purple plague (AuAl2) in Fm-3m, r2SCAN structure by GGA-PBEsol -> product ρλ of resistivity and mean free path (constant mean free path) 10.1 ×10⁻¹⁶ Ω m²
Os$_2$Al$_3$ in I4/mmm, tetragonal, r2SCAN-optimized geometry by HSE06 hybrid DFT -> product ρλ of resistivity and mean free path (constant mean free path, along a) 13.7 ×10⁻¹⁶ Ω m², product ρλ of resistivity and mean free path (constant mean free path, along c) 43.3 ×10⁻¹⁶ Ω m², product ρλ of resistivity and mean free path (constant mean free path, from the conductivity's mean over directions) 17.7 ×10⁻¹⁶ Ω m²
rock-salt YSe in Fm-3m, r2SCAN structure by GGA-PBEsol (remark: the lattice has imaginary phonons at 295 K in one or more functionals) -> product ρλ of resistivity and mean free path (constant mean free path) 10.7 ×10⁻¹⁶ Ω m²
ScAuGe in P63mc, r2SCAN structure by LAK -> product ρλ of resistivity and mean free path (constant mean free path, along a) 144 ×10⁻¹⁶ Ω m², product ρλ of resistivity and mean free path (constant mean free path, along c) 159 ×10⁻¹⁶ Ω m², product ρλ of resistivity and mean free path (constant mean free path, from the conductivity's mean over directions) 149 ×10⁻¹⁶ Ω m²
Cs$_2$AgAuCl$_6$ in Fm$\bar{3}$m, cubic, r2SCAN-optimized geometry by HSE06 hybrid DFT (remark: without dispersion, so weakly bound layers or chains may lie too far apart) -> product ρλ of resistivity and mean free path (constant mean free path) 38.2 ×10⁻¹⁶ Ω m²
V in Im$\bar{3}$m, cubic by HSE06 hybrid DFT (remark: not checked against measurements; this method has a lower state, which isn't used) -> product ρλ of resistivity and mean free path (constant mean free path) 3.59 ×10⁻¹⁶ Ω m²
Pd$_2$B in Pnnm, orthorhombic, r2SCAN-optimized geometry with lattice parameters c < a < b by r2SCAN meta-GGA -> product ρλ of resistivity and mean free path (constant mean free path, along a) 12.9 ×10⁻¹⁶ Ω m², product ρλ of resistivity and mean free path (constant mean free path, along b) 7.73 ×10⁻¹⁶ Ω m², product ρλ of resistivity and mean free path (constant mean free path, along c) 22.5 ×10⁻¹⁶ Ω m², product ρλ of resistivity and mean free path (constant mean free path, from the conductivity's mean over directions) 11.9 ×10⁻¹⁶ Ω m²
TaReSi in Ima2, orthorhombic, r2SCAN-optimized geometry with lattice parameters c < a < b by r²SCAN + SOC -> product ρλ of resistivity and mean free path (constant mean free path, along a) 40.1 ×10⁻¹⁶ Ω m², product ρλ of resistivity and mean free path (constant mean free path, along b) 41.8 ×10⁻¹⁶ Ω m², product ρλ of resistivity and mean free path (constant mean free path, along c) 55.9 ×10⁻¹⁶ Ω m², product ρλ of resistivity and mean free path (constant mean free path, from the conductivity's mean over directions) 44.9 ×10⁻¹⁶ Ω m²
IrGe$_4$ in P3$_1$21, trigonal, r2SCAN-optimized geometry by r2SCAN meta-GGA -> product ρλ of resistivity and mean free path (constant mean free path, along a) 76.2 ×10⁻¹⁶ Ω m², product ρλ of resistivity and mean free path (constant mean free path, along c) 22.7 ×10⁻¹⁶ Ω m², product ρλ of resistivity and mean free path (constant mean free path, from the conductivity's mean over directions) 42.7 ×10⁻¹⁶ Ω m²
Ni2HfSb in P63/mmc, r2SCAN structure by LAK -> product ρλ of resistivity and mean free path (constant mean free path, along a) 12.3 ×10⁻¹⁶ Ω m², product ρλ of resistivity and mean free path (constant mean free path, along c) 33.3 ×10⁻¹⁶ Ω m², product ρλ of resistivity and mean free path (constant mean free path, from the conductivity's mean over directions) 15.5 ×10⁻¹⁶ Ω m²
YIr$_4$B$_4$ in P4$_2$/n, tetragonal, r2SCAN-optimized geometry by LAK -> product ρλ of resistivity and mean free path (constant mean free path, along a) 57.1 ×10⁻¹⁶ Ω m², product ρλ of resistivity and mean free path (constant mean free path, along c) 15.7 ×10⁻¹⁶ Ω m², product ρλ of resistivity and mean free path (constant mean free path, from the conductivity's mean over directions) 30.4 ×10⁻¹⁶ Ω m²
Pd$_3$Te$_2$ in Cmcm, orthorhombic, r²SCAN geometry, a < c < b setting by GGA-PBEsol -> product ρλ of resistivity and mean free path (constant mean free path, along a) 11.4 ×10⁻¹⁶ Ω m², product ρλ of resistivity and mean free path (constant mean free path, along b) 22.1 ×10⁻¹⁶ Ω m², product ρλ of resistivity and mean free path (constant mean free path, along c) 9.99 ×10⁻¹⁶ Ω m², product ρλ of resistivity and mean free path (constant mean free path, from the conductivity's mean over directions) 12.9 ×10⁻¹⁶ Ω m²
Ca$_3$Au in Pnma, orthorhombic, r2SCAN-optimized geometry with lattice parameters c < a < b by HSE06 hybrid DFT -> product ρλ of resistivity and mean free path (constant mean free path, along a) 23.8 ×10⁻¹⁶ Ω m², product ρλ of resistivity and mean free path (constant mean free path, along b) 18.1 ×10⁻¹⁶ Ω m², product ρλ of resistivity and mean free path (constant mean free path, along c) 20.1 ×10⁻¹⁶ Ω m², product ρλ of resistivity and mean free path (constant mean free path, from the conductivity's mean over directions) 20.4 ×10⁻¹⁶ Ω m²
A15 Mo$_3$Ir by RPBE (remark: not checked against measurements; the phonons aren't converged; the lattice has imaginary phonons at 295 K in one or more functionals) -> product ρλ of resistivity and mean free path (constant mean free path) 8.64 ×10⁻¹⁶ Ω m²
BaRu3Sn6 in Cmcm, r2SCAN structure, axes c < a < b by HSE06 hybrid DFT -> product ρλ of resistivity and mean free path (constant mean free path, along a) 39.4 ×10⁻¹⁶ Ω m², product ρλ of resistivity and mean free path (constant mean free path, along b) 308 ×10⁻¹⁶ Ω m², product ρλ of resistivity and mean free path (constant mean free path, along c) 19.6 ×10⁻¹⁶ Ω m², product ρλ of resistivity and mean free path (constant mean free path, from the conductivity's mean over directions) 37.7 ×10⁻¹⁶ Ω m²
Y$_4$Co$_3$Ga$_{16}$ in P4/mmm, tetragonal, r2SCAN-optimized geometry by GGA-PBEsol -> product ρλ of resistivity and mean free path (constant mean free path, along a) 29.6 ×10⁻¹⁶ Ω m², product ρλ of resistivity and mean free path (constant mean free path, along c) 88.7 ×10⁻¹⁶ Ω m², product ρλ of resistivity and mean free path (constant mean free path, from the conductivity's mean over directions) 38.1 ×10⁻¹⁶ Ω m²
γ-TiAl in P4/mmm, r2SCAN structure by HSE06 hybrid DFT -> product ρλ of resistivity and mean free path (constant mean free path, along a) 8.85 ×10⁻¹⁶ Ω m², product ρλ of resistivity and mean free path (constant mean free path, along c) 11.7 ×10⁻¹⁶ Ω m², product ρλ of resistivity and mean free path (constant mean free path, from the conductivity's mean over directions) 9.64 ×10⁻¹⁶ Ω m²
Zr$_2$PbC MAX phase, r2SCAN-optimized geometry by r²SCAN + SOC -> product ρλ of resistivity and mean free path (constant mean free path, along a) 11.0 ×10⁻¹⁶ Ω m², product ρλ of resistivity and mean free path (constant mean free path, along c) 47.2 ×10⁻¹⁶ Ω m², product ρλ of resistivity and mean free path (constant mean free path, from the conductivity's mean over directions) 14.8 ×10⁻¹⁶ Ω m²
La$_2$Pd$_2$Pb in P4/mbm, tetragonal, r2SCAN-optimized geometry by LAK -> product ρλ of resistivity and mean free path (constant mean free path, along a) 22.7 ×10⁻¹⁶ Ω m², product ρλ of resistivity and mean free path (constant mean free path, along c) 18.0 ×10⁻¹⁶ Ω m², product ρλ of resistivity and mean free path (constant mean free path, from the conductivity's mean over directions) 20.9 ×10⁻¹⁶ Ω m²
Zr$_5$Sb$_3$As in P6$_3$/mcm, hexagonal, r2SCAN-optimized geometry by GGA-PBEsol -> product ρλ of resistivity and mean free path (constant mean free path, along a) 23.1 ×10⁻¹⁶ Ω m², product ρλ of resistivity and mean free path (constant mean free path, along c) 13.0 ×10⁻¹⁶ Ω m², product ρλ of resistivity and mean free path (constant mean free path, from the conductivity's mean over directions) 18.3 ×10⁻¹⁶ Ω m²
211 MAX phase V$_2$AlC, r2SCAN-optimized geometry by LAK -> product ρλ of resistivity and mean free path (constant mean free path, along a) 8.79 ×10⁻¹⁶ Ω m², product ρλ of resistivity and mean free path (constant mean free path, along c) 31.4 ×10⁻¹⁶ Ω m², product ρλ of resistivity and mean free path (constant mean free path, from the conductivity's mean over directions) 11.6 ×10⁻¹⁶ Ω m²
niccolite (NiAs), r2SCAN-optimized geometry by r2SCAN meta-GGA (remark: the lattice has imaginary phonons at 295 K in one or more functionals) -> product ρλ of resistivity and mean free path (constant mean free path, along a) 8.89 ×10⁻¹⁶ Ω m², product ρλ of resistivity and mean free path (constant mean free path, along c) 7.81 ×10⁻¹⁶ Ω m², product ρλ of resistivity and mean free path (constant mean free path, from the conductivity's mean over directions) 8.50 ×10⁻¹⁶ Ω m²
Cu$_3$Sn in P6$_3$/mmc, hexagonal, r2SCAN-optimized geometry by r²SCAN + SOC -> product ρλ of resistivity and mean free path (constant mean free path, along a) 10.0 ×10⁻¹⁶ Ω m², product ρλ of resistivity and mean free path (constant mean free path, along c) 9.86 ×10⁻¹⁶ Ω m², product ρλ of resistivity and mean free path (constant mean free path, from the conductivity's mean over directions) 9.96 ×10⁻¹⁶ Ω m²
LaAg$_2$ in Imma, orthorhombic, structure optimized with r2SCAN, axes chosen so that c > b > a by HSE06 hybrid DFT -> product ρλ of resistivity and mean free path (constant mean free path, along a) 13.2 ×10⁻¹⁶ Ω m², product ρλ of resistivity and mean free path (constant mean free path, along b) 18.0 ×10⁻¹⁶ Ω m², product ρλ of resistivity and mean free path (constant mean free path, along c) 15.7 ×10⁻¹⁶ Ω m², product ρλ of resistivity and mean free path (constant mean free path, from the conductivity's mean over directions) 15.4 ×10⁻¹⁶ Ω m²